DFT results

Calculations on Pt2TiTeSe5 [Cm] (cell parameters taken from Pt2PdTeSe5) with DFT (PBEsol) yield a bulk modulus of 66 GPa.
With DFT (r2SCAN), we obtain for Ti2Mn2Ir2GaAl [P-4m2] (remark: doubtful) a bulk modulus of 145 GPa.
Calculations on NpP [Fm-3m] with PET-OMat-S (machine-learned potential) yield a bulk modulus of 64 GPa.
Calculations on Ag2GeSiTe4 [Fmm2] with PET-OMat-S (machine-learned potential) yield a bulk modulus of 31 GPa.
With hybrid DFT (HSE06), we obtain for TiAg2Al5 [I4/mmm] (cell parameters taken from TiCo2Al5) a bulk modulus of 222 GPa.
With DFT (PBEsol), we obtain for AgAuCu3In [P-3m1] (P-3m1-ordered, unlike-pair fraction 100%) a bulk modulus of 138 GPa.
With DFT (r2SCAN), we obtain for AuCrS2 [P2/c] (remark: not the ground state) a bulk modulus of 88 GPa.
With PET-OMAD-S (machine-learned potential), we obtain for MgGa2GeN4 [Pmm2] a bulk modulus of 159 GPa.
Calculations on Cd3BeSeTe3 [P3m1] with DFT (PBEsol) yield a bulk modulus of 46 GPa.
With MACE-MPA-0 (machine-learned potential), we obtain for Sr2ScCuO6 [Fm-3m] a bulk modulus of 126 GPa.
Calculations on Pd7Al3 [C2/m] with SevenNet-l3i5 (machine-learned potential) yield a bulk modulus of 155 GPa.
Calculations on CaIn2As [P4/mmm] with PET-MAD-S 1.6 (machine-learned potential) yield a bulk modulus of 41 GPa.
Calculations on PbCd2HgSe4 [Aem2] with PET-OMat-S (machine-learned potential) yield a bulk modulus of 39 GPa.
Calculations on BaScP2O8 [P-3m1] with MACE-MPA-0 (machine-learned potential) yield a bulk modulus of 66 GPa.
Calculations on Fe8Pd3Pt2Ni3 [Amm2] with SevenNet-0 (machine-learned potential) yield a bulk modulus of 118 GPa.
Calculations on Zn4STe3 [P3m1] with DFT (PBEsol) yield a bulk modulus of 55 GPa.